Within r²SCAN, a neutral In-on-Ir antisite in SrIr2In9 (P6/mmm, No. 191) (36-site supercell) is found to have an average outward displacement of the defect's nearest neighbors of 0.229 angstrom and a max. displacement of host atoms of 0.816 angstrom.